Simulation summary

1. trigonal ordered W₀.₅Mo₀.₅S₀.₅Se₁.₅ (P3m1), Bi_S, 1 out of 4: SevenNet-l3i5 (machine-learned potential) (remark: doubtful: it includes the strain energy of another functional's geometry) substitution energy 2.1 eV
2. tetragonal TiHf₂N₃ (I4/mmm), Nb_Hf, 1 out of 10: PET-MAD-S 1.6 (machine-learned potential) substitution energy 1.3 eV
3. trigonal silicon carbide (P3m1), P_C (site 5 of 5), 1 out of 20: PET-OMat-S (machine-learned potential) substitution energy 1.8 eV
4. cubic SnAlZr₆ (Pm3̄), Ge_Al, 1 out of 4: LDA (remark: doubtful: it includes the strain energy of another functional's geometry) substitution energy -0.5 eV
5. tetragonal PbSiGe₂ (P4̄m2), B_Si, 1 out of 8: LDA (remark: doubtful: it includes the strain energy of another functional's geometry) substitution energy 1.0 eV
6. monoclinic ordered PtGe₀.₂₅Si₀.₇₅ (Pm), Ag_Pt (site 3 of 4), 1 out of 16: PBEsol substitution energy 1.9 eV
7. orthorhombic Al₆TaTi (Cmmm), Sn_Al (site 3 of 3), +1.5% (001) epitaxial strain ({110} in tetragonal indexing), dopant fraction 1/24: r2SCAN (remark: doubtful: it includes the strain energy of another functional's geometry) substitution energy 1.1 eV
8. hexagonal ordered In₀.₅Ga₀.₅Se (P6₃mc), Sn_Ga, doped at 1 in 8, biaxially strained by -1.5% in the (0001) plane: PBE+D3(BJ) (remark: doubtful) substitution energy 1.3 eV
9. LuRu2Si2 (I4/mmm), Ge substituting for Si, 1 in 10: optB88-vdW (remark: doubtful: it includes the strain energy of another functional's geometry) substitution energy 0.7 eV
10. orthorhombic In₃PAs₂ (Pmm2), Se_P, 1 out of 4: WC (remark: doubtful: it includes the strain energy of another functional's geometry) substitution energy -0.1 eV
11. tetragonal ordered SrHf₀.₅Ti₀.₅O₃ (I4/m), Ga_Ti, 1 out of 4: BLYP (remark: doubtful: it includes the strain energy of another functional's geometry) substitution energy 6.6 eV
12. anatase (titanium dioxide), Ga_Ti, 1 out of 10: revPBE (remark: doubtful: it includes the strain energy of another functional's geometry) substitution energy 6.2 eV
13. orthorhombic ordered In₀.₂₅Al₀.₇₅As₀.₂₅P₀.₂₅Sb₀.₅ (Pmm2), Te_As, 1 out of 4: PBE substitution energy 0.7 eV
14. orthorhombic ordered Ge₀.₇₅Si₀.₂₅ (Pmn2₁), In_Si, 1 out of 8: PET-OMAD-S (machine-learned potential) substitution energy 0.6 eV
15. cubic perovskite barium zirconate, Hf_Zr, 1 out of 8: PET-OMAD-S (machine-learned potential) substitution energy -0.4 eV
16. MgAl2 (I41/amd), In substituting for Al, under +1.5% of biaxial strain in the (001) plane, 1 in 16: WC (remark: doubtful: it includes the strain energy of another functional's geometry) substitution energy 0.3 eV
17. rhombohedral ordered Mg₀.₅Cd₀.₅Sc₂Al (R3̄m), Ag_Mg, 1 out of 4: LDA substitution energy -0.2 eV
18. FePd (R-3m), Co substituting for Fe, 1 in 16: PBE substitution energy 0.0 eV
19. wurtzite magnesium telluride, S_Te, 1 out of 18: PBE (remark: doubtful: it includes the strain energy of another functional's geometry) substitution energy -0.9 eV
20. C54 TiSi2 (Fddd), Hf substituting for Ti, 1 in 12: optB88-vdW (remark: doubtful: it includes the strain energy of another functional's geometry) substitution energy 0.1 eV
21. Mg2TiSiO6 (R3), Ga substituting for Si, 1 in 4: PBE (remark: doubtful: it includes the strain energy of another functional's geometry) substitution energy 4.5 eV
22. tetragonal Al₆MoNb (P4/mmm), Sn_Al (next to 8 Al and 4 Mo), 1 out of 24: r2SCAN (remark: doubtful: it includes the strain energy of another functional's geometry) substitution energy 1.8 eV
23. rock salt magnesium oxide, F_O, 1 out of 16: r²SCAN+D4 substitution energy 3.5 eV
24. Sn2GeSiO8 (Cmmm), Sb substituting for Ge, 1 in 4: r2SCAN substitution energy 1.9 eV
25. trigonal ordered Sn₀.₂₅Ge₀.₆₂₅Si₀.₁₂₅ (P3m1), B_Si, 1 out of 4: rev-vdW-DF2 (remark: doubtful: it includes the strain energy of another functional's geometry) substitution energy 0.8 eV
26. zinc-blende GaN (F-43m), C substituting for N, 1 in 16: TPSS (remark: doubtful: it includes the strain energy of another functional's geometry) substitution energy 3.2 eV
27. MnP-type platinum silicide, Ga_Si, 1 out of 16: PBEsol substitution energy -0.2 eV
28. trigonal In₃PSb₂ (P3m1), Pb_In (next to 4 Sb), 1 out of 12: r²SCAN+rVV10+SOC (remark: doubtful: it includes the strain energy of another functional's geometry) substitution energy 1.2 eV
29. rhombohedral ordered Ga₀.₅Al₁.₅NAs (R3m), Si_N (next to 3 Al and 1 Ga), 1 out of 8: PET-OMAD-S (machine-learned potential) substitution energy 2.0 eV
30. NbWS2Se2 (P3m1), Fe substituting for Nb, 1 in 4: PET-OMat-S (machine-learned potential) (remark: doubtful: it includes the strain energy of another functional's geometry) substitution energy 1.6 eV
31. orthorhombic Hf₃P₂ (Pnma), W_Hf (site 1 of 3), 1 out of 24: optB86b-vdW (remark: doubtful: it includes the strain energy of another functional's geometry) substitution energy 2.0 eV
32. 2H-MoS2 (P63/mmc), In substituting for Mo, 1 in 8: SevenNet-l3i5 (machine-learned potential) (remark: doubtful: it includes the strain energy of another functional's geometry) substitution energy 3.6 eV